Calculated properties

1. thermal rhodium ALD on Rh(211) (pulse sequence: CpRh(CH2=CHCH=CH2) → O$_{3}$ → H$_{2}$), doses: 10 Pa for 2 s then 100 Pa for 10 s then 100 Pa for 10 s, with 5 s purges: a mean-field microkinetic model on r²SCAN+rVV10//rev-vdW-DF2 (worse than guessing on published processes) (remark: this model missed its lab check; every site acts as a step edge in the model; the precursor already loosens a ligand as it lands; the model has no sink for the precursor's carbon, so any that stays limits growth; no sign that the precursor is stable; saturation is unsure, as dense layers rebuild the surface; the slab's lower magnetic state isn't used) upper temperature limit of the ALD window (scanned from 50 to 400 °C) 400 °C
2. thermal ALD of Ru on Ru(10-15) from Ru(EtCp)(dmpd), then O3, doses: 10 Pa for 2 s then 100 Pa for 10 s, with 5 s purges, dmpd: 2,4-dimethylpentadienyl: a mean-field microkinetic model on r²SCAN+rVV10//rev-vdW-DF2 (worse than guessing on published processes) (remark: this model missed its lab check; every site acts as a step edge in the model; the precursor already loosens a ligand as it lands; the model has no sink for the precursor's carbon, so any that stays limits growth; no sign that the precursor is stable; saturation is unsure, as dense layers rebuild the surface) upper temperature limit of the ALD window (scanned from 50 to 400 °C) 400 °C